Calculated properties

With LAK, we obtain for a sheet of WMoTe2S2 (remark: doubtful: it includes the strain energy of another functional's geometry) an energy of mixing from WMoTe4 and WMoS4 as such sheets of 15.28 meV/atom.